{"formula": "PtAuSb2", "sg": "P-3m1", "case": "at the lattice parameters of PtAuBi2", "xc": "WC", "density of states within about 0.2 eV of the Fermi level [states/eV per atom]": 0.478, "mean Fermi velocity [10⁵ m/s]": 6.070}
{"formula": "SrPdFeBi2", "sg": "F222", "xc": "PET-OMat-S (machine-learned potential)", "highest zone-centre vibration of the computed cell [cm⁻¹]": 165.9}
{"formula": "CoCu4Al7", "sg": "Cmm2", "case": "at 16 GPa", "xc": "rSCAN", "calculated band gap [eV]": 0.00}
{"formula": "V7Mo2", "sg": "C2/m", "case": "at p = 2 GPa", "xc": "r2SCAN meta-GGA", "density of states within about 0.2 eV of the Fermi level [states/eV per atom]": 1.291}
{"formula": "PbHgZnSe3", "sg": "P3m1", "xc": "DFT-LDA", "remark": "doubtful: it includes the strain energy of another functional's geometry", "formation energy [eV per atom]": -0.29}
{"formula": "In4BPAs4", "sg": "Imm2", "xc": "SevenNet-0 (machine-learned potential)", "elastic Debye temperature [K]": 198.8}
{"formula": "Ti2Ir", "sg": "I4/mcm", "case": "at the lattice parameters of Zr2Ir", "xc": "r²SCAN+rVV10", "density of states within about 0.2 eV of the Fermi level [states/eV per atom]": 1.135}
{"formula": "CrVZrN3", "sg": "P3m1", "case": "-0.75% biaxial strain in the (0001) plane", "xc": "PBEsol+DMFT", "largest lasting moment of a d shell in the paramagnet [μB]": 2.350, "largest instantaneous moment of a d shell [μB]": 2.717}
{"formula": "Pb2SeS", "sg": "P4/mmm", "xc": "DFT-LDA", "formation energy [eV per atom]": -0.55}
{"formula": "PbMg4S3Se2", "sg": "Imm2", "xc": "DFT (PBEsol)", "remark": "doubtful", "hole mass (harmonic mean over directions) [m_e]": 2.109}
{"formula": "KRuBi2O6", "sg": "R3", "xc": "TM", "remark": "doubtful", "median energy of the optical transitions [eV]": 3.292}
{"formula": "RhPt5Cu4", "sg": "P4/mmm", "xc": "PET-OMat-S (machine-learned potential)", "formation energy [eV per atom]": -0.11}